Simulation summary

## anatase TiO2 with 1 Sn for Ti in 8 formula units, (001) film at +2% biaxial strain, space group P2
DD-PBE0 on r2SCAN+rVV10 geometries results
remark: not checked against measurements
computed band-gap energy: 3.46 eV